Task: estimate the r²SCAN result for MgSi23 (Pm-3n).
Answer: net magnetization 0.0 Bohr magnetons per atom

Q: What does r²SCAN+rVV10 give for Cd31Be8RhTe40 (P1)?
A: The largest atom-resolved magnetic moment is 1.51 μB, the spontaneous magnetization is 0.00 T and the magnetic energy difference ΔE = E_other − EFM (lowest-energy other order) is -3 meV per magnetic atom.

Task: estimate the PBE0 result for AgAuF4 (I4/mcm).
Answer: heat of formation -1.2 eV atom⁻¹

Q: What does r²SCAN give for Ta4Ir (I4/m)?
A: The rigidity modulus is 84 GPa and the Young's modulus E is 225 GPa.